- SrHg(100) [Pm3̄m]/CuCrO₂(11̄02) [R3̄m] interface: r²SCAN+rVV10 shortest interfacial contact distance 2.40 Å, interface dipole potential -1.19 eV
- RhSi(100) [P2₁3]/Ba₂ZrO₄(001) [I4/mmm] interface: r²SCAN+rVV10 shortest interfacial contact distance 1.66 Å, interface dipole potential 2.51 eV
- Mo₂C(101) [Pbcn]/InSiTe₃(0001) [P3̄1m] interface: r²SCAN+rVV10 shortest interfacial contact distance 2.46 Å, interface dipole potential -0.600 eV
- Immm RbO(011) on Fd-3m Si(111): r²SCAN+rVV10 shortest interfacial contact distance 3.50 Å
- As(0001) [R3̄m]/Ni₃Sn₄(100) [C2/m] interface, coincidence cell 2: r²SCAN+rVV10 shortest interfacial contact distance 2.30 Å
- NbIr(100) [P4/mmm]/InSe(0001) [P6̄m2] interface: r²SCAN+rVV10 shortest interfacial contact distance 2.52 Å, interface dipole potential -1.28 eV
- ZrSi₂(021) [Cmcm]/Li₃P(0001) [P6₃/mmc] interface: r²SCAN+rVV10 shortest interfacial contact distance 2.26 Å, interface dipole potential 2.46 eV
- Pd(100) [Fm3̄m]/BaO(100) [Fm3̄m] interface: r²SCAN+rVV10 shortest interfacial contact distance 2.24 Å, interface dipole potential 3.08 eV
- Fm-3m Cu(111) on Fm-3m SrS(100): r²SCAN+rVV10 shortest interfacial contact distance 2.40 Å, interface dipole potential 2.38 eV
- LaMg₂(111) [Fd3̄m]/Na₃P(0001) [P6₃/mmc] interface: r²SCAN+rVV10 shortest interfacial contact distance 2.86 Å, interface dipole potential 1.45 eV
- TiN(100) [Fm3̄m]/ZnSb(001) [Pbca] interface: r²SCAN+rVV10 shortest interfacial contact distance 2.06 Å, interface dipole potential -1.36 eV
- Au(100) [Fm3̄m]/SrBr₂(001) [P4/n] interface: r²SCAN+rVV10 shortest interfacial contact distance 2.63 Å, interface dipole potential 0.478 eV
- Ti(0001) [P6₃/mmc]/Al₅C₃N(0001) [P6₃/mmc] interface: r²SCAN+rVV10 shortest interfacial contact distance 2.26 Å, interface dipole potential 1.42 eV
- Pb(110) [Fm3̄m]/NiO(100) [Fm3̄m] interface: r²SCAN+rVV10 shortest interfacial contact distance 2.69 Å, interface dipole potential -0.145 eV
- V(100) [Im3̄m]/HgCdTe₂(001) [P4̄m2] [zincblende (100)] interface: r²SCAN+rVV10 shortest interfacial contact distance 2.62 Å, interface dipole potential -0.515 eV
- Cmcm CrB(010) on F-43m AlSb(100): r²SCAN+rVV10 shortest interfacial contact distance 2.21 Å, interface dipole potential -0.713 eV
- P21/m Nb2Se3(10-1) on I23 Bi12GeO20(110), fit 2: r²SCAN+rVV10 shortest interfacial contact distance 2.04 Å, interface dipole potential 0.906 eV
- VN(100) [Fm3̄m]/PbBr₂(100) [Pnma] interface: r²SCAN+rVV10 shortest interfacial contact distance 2.62 Å, interface dipole potential -1.43 eV
- WN(101̄2) [P6̄m2]/Co₃O₄(100) [Fd3̄m] interface: r²SCAN+rVV10 shortest interfacial contact distance 1.97 Å, interface dipole potential -1.16 eV
- Ir(111) [Fm3̄m]/InN(0001)A [P6₃mc] interface: r²SCAN+rVV10 shortest interfacial contact distance 1.95 Å, interface dipole potential 0.707 eV
- TiSi₂(111) [Fddd]/Na₂Te(111) [Fm3̄m] interface: r²SCAN+rVV10 shortest interfacial contact distance 2.94 Å, interface dipole potential 1.49 eV
- SrPd₂(111) [Fd3̄m]/Y₂SiO₅(111̄) [C2/c] interface: r²SCAN+rVV10 shortest interfacial contact distance 2.41 Å, interface dipole potential 0.594 eV
- Ag(100) [Fm3̄m]/FeAs₂(101) [Pnnm] interface: r²SCAN+rVV10 shortest interfacial contact distance 2.57 Å, interface dipole potential -0.686 eV
- SmRh(100) [Pm3̄m]/PdS₂(001) [Pbca] interface: r²SCAN+rVV10 shortest interfacial contact distance 2.25 Å, interface dipole potential -0.722 eV
- PdHg(110) [P4/mmm]/Al₂O₃(100) [C2/m] interface: r²SCAN+rVV10 shortest interfacial contact distance 2.84 Å, interface dipole potential 0.595 eV
- AuZn(110) [Pm3̄m]/InGaSb₂(100) [P4̄m2] [zincblende (110)] interface: r²SCAN+rVV10 shortest interfacial contact distance 2.71 Å, interface dipole potential 0.635 eV
- NbAs₂(001) [C2/m]/Si₃N₄(101̄0) [P31c] interface: r²SCAN+rVV10 shortest interfacial contact distance 2.03 Å, interface dipole potential -0.200 eV
- YB₂(112̄0) [P6/mmm]/AlF₃(112̄0) [R3̄c] interface, coincidence cell 4: r²SCAN+rVV10 shortest interfacial contact distance 2.20 Å, interface dipole potential -2.45 eV
- C2/m NbSb2(10-1) on Pnma NdGaO3(110): r²SCAN+rVV10 shortest interfacial contact distance 2.05 Å, interface dipole potential 1.11 eV
- P-3m1 Sb2Te(0001) on P63/mmc MoS2(0001): r²SCAN+rVV10 shortest interfacial contact distance 3.55 Å, interface dipole potential -0.481 eV
- SrAg₅(112̄1) [P6/mmm]/NbAu₂(101̄0) [P6/mmm] interface, coincidence cell 2: r²SCAN+rVV10 shortest interfacial contact distance 2.71 Å, Φ(SrAg₅) − Φ(NbAu₂) -1.68 eV
- Mo(110) [Im3̄m]/CaMg₂As₂(101̄1) [P3̄m1] interface: r²SCAN+rVV10 shortest interfacial contact distance 2.53 Å, interface dipole potential 2.10 eV